First-principles data

According to DFT-PBE, In substituting for Sn in WSn3S8 (R-3m) (8.33% In) has a density of states within about 0.4 eV of the Fermi energy of 0.345 states/eV per atom.
At the rev-vdW-DF2 level, a neutral Mo vacancy in W4MoN5 (P-6m2) (40-atom cell) shows a density of states within about 0.4 eV of the Fermi energy of 0.461 states/eV per atom.
At the DFT (LDA) level, an O_{N} center in rock-salt ZrN (Fm-3m) (substituted fraction x = 1/16) shows a density of states within about 0.4 eV of the Fermi energy of 0.313 states/eV per atom.
According to SCAN, a Te_{As} center (next to 1 Ga and 3 In) in InGa2As2Sb (P3m1) (25% Te-doped) has a density of states within about 0.4 eV of the Fermi energy of 0.255 states/eV per atom.
According to RPBE, a neutral V_{Al} center (next to 12 Al) in AgAl3 (P4/mmm) (-1% biaxial strain in the (001) plane, 32-atom supercell) (remark: doubtful: the k-mesh, or the interpolation on it, may be too coarse) has a density of states within about 0.4 eV of the Fermi energy of 0.362 states/eV per atom.
At the AM05 level, Ge substituting for Bi in BiRuO3 (R3c) (1 in 6) shows a density of states within about 0.4 eV of the Fermi energy of 0.644 states/eV per atom.
At the DFT-PBEsol level, In4N2PSb (P1) shows a density of states within about 0.4 eV of the Fermi energy of 0.218 states/eV per atom.
At the DFT-PBEsol level, tetragonal Mo5Si3 (I4/mcm) shows a density of states within about 0.4 eV of the Fermi energy of 0.625 states/eV per atom.